CaSc5S6 (space group C2/m) by DFT (r2SCAN) -> resistivity times mean free path along worst axis 19.3 ×10⁻¹⁶ Ω m²
Ca3LaSn12 (space group P4/mmm, No. 123) by DFT (r2SCAN) -> field gradient Vzz (La) 0.74 ×10²¹ V/m², field gradient's asymmetry (La) 0.00, quadrupole coupling size (La) 3.67 MHz, highest NQR line (La) 0.785 MHz